HISS predicts that the (100) surface of TiPt5 (Cmmm) (5.8 Å film) (remark: doubtful: it includes the strain energy of another functional's geometry) has a surface formation energy of 2.41 J/m².

PET-OMat-S (machine-learned potential) gives SrCaPd2CuGe3 (P1) a mean atomic volume of 20.7 A^3/atom.

MACE-MPA-0 (machine-learned potential) predicts that InAl3GaBP6 (Cm) has a mean atomic volume of 20.2 A^3/atom.

HISS predicts that silver hydrogen phosphate (P3_112) has a calculated largest energy gap near the Fermi level of 3.762 eV and a calculated HOMO-LUMO gap of 3.762 eV.

DFT (PBEsol) predicts that a neutral vacant Zr site (Va_Zr) (site 1 of 4) in Zr8C4O (P-4m2) (26-atom host supercell, chemical potentials taken from the elemental phases) has a formation energy of 4.61 eV.

SCAN+rVV10 predicts that a Cd2Hg3S2Te3(11-20) slab (R3m) (thickness t = 4.4 Å) has a calculated smallest direct gap of 1.638 eV.

DFT (PBEsol) gives Co6Pd (P-3m1) a formation energy of 0.06 eV per atom.

r2SCAN meta-GGA gives Pd2Cu2In (C2/m) a mean atomic volume of 14.7 A^3/atom.

TM predicts that an In4S3Se3(100) slab (C2) (thickness t = 9.8 Å) has an ionization potential of 5.86 eV.

r2SCAN meta-GGA gives S-site C (C_S) (site 2 of 3) in hafnium trisulfide (P2_1/m) (1 out of 24) (remark: doubtful: it includes the strain energy of another functional's geometry) a substitutional energy of 3.98 eV.

r2SCAN meta-GGA predicts that Al2NP (P-4m2) has a lattice parameter a of 3.481 Å and a c lattice constant of 4.886 Å.

DFT (PBEsol) predicts that Sr8RhAu2 (C2/m) has a Debye temperature from elastic constants of 118.9 K.

MACE-MPA-0 (machine-learned potential) gives Cu-site As (As_Cu) in chalcopyrite CuBS2 (1 out of 10) a substitutional energy of 2.69 eV.

DFT (PBEsol) gives a tin sesquiselenide(001) slab (Pnma) (thickness t = 14.3 Å) (remark: doubtful: the gap is so narrow that the bands may be crossed or inverted) a calculated E_gap of 0.14 eV.

PET-OMAD-S (machine-learned potential) predicts that S-site Se (Se_S) (site 2 of 2) in Y6SbP2S3 (P-1) (1 out of 9) has a substitutional energy of 0.43 eV.

OFR2 predicts that MnCoPt6Pd2Ni2 (Pm) has a net magnetic moment μ of 0.80 μ_B/atom.

HSE06+D3 predicts that LiH3O2 (C2/m) has a conduction-band effective mass of 0.55 m_e.

DFT-LDA predicts that FePt4 (I4/m) has a mean density of states in a window of roughly ±0.4 eV centred on EF of 1.237 states/eV per atom, a spin polarization near EF of -12.52 % and a maximum spin magnetic moment on a single atom of 2.959 μB.

DFT (PBEsol) gives CsKPt2O4 (Amm2) a mean atomic volume of 22.6 A^3/atom.

HSE06 hybrid DFT gives Hf-site Ti (Ti_Hf) (next to 4 C and 2 N) in Hf2NbCN2 (I4mm) (1 out of 10) a mean density of states in a window of roughly ±0.4 eV centred on EF of 0.259 states/eV per atom.

DFT (PBEsol) predicts that GdIr2 (Fd-3m) has a mean density of states in a window of roughly ±0.4 eV centred on EF of 0.782 states/eV per atom, a spin polarization near EF of 1.53 % and a maximum spin magnetic moment on a single atom of 7.018 μB.

r2SCAN+rVV10 predicts that vanadium-site Mn (Mn_V) in VW2 (I4/mmm) (1 out of 9) has a substitutional energy of 0.78 eV.

DFT (PBEsol) predicts that Cu-site Pb (Pb_Cu) in RbUCuS3 (Cmcm) (1 out of 6) has a lattice parameter a of 3.963 Å, a cell length b of 14.68 Å, a c lattice constant of 10.12 Å, an average nearest-neighbor distance at the 4-coordinate dopant site of 2.782 Å and a change in average atomic volume of 3.187 %.

OFR2 gives a hcp calcium(0001) slab (thickness t = 12.8 Å) (remark: doubtful) a mean density of states in a window of roughly ±0.2 eV centred on EF of 1.357 states/eV per atom.